Simulation summary

## H-terminated Si(001)-(2×1), band of the Ge-B stretch of BH2 bonded to two Ge (mixed with the skeletal bend at GeH bonded to B, Ge and two Si; the higher in wavenumber of 2 such; one mode per cell) at the reacting site after the step BH3(g) + H* → BH2* + H2(g) (at a surface Ge atom next to Ge), slab model with a cell area of 2.4 nm²
GGA-PBEsol results
remark: the product may have lower forms
vibrational frequency in the harmonic approximation: 586 cm^-1